Calculated properties

FeTe (space group Fm-3m) was studied in WC (remark: not the ground state), where its electronic DOS in a window of about ±0.2 eV centered on the Fermi energy equals 2.259 states/eV per atom, its mean Fermi speed equals 2.149 10⁵ m/s, its spin polarization near EF equals -76.80 % and its maximum spin magnetic moment on a single atom equals 2.533 Bohr magnetons. Measurements on FeTe (P4/nmm) find an ordered moment of 2.3 μB (for Fe, approximate).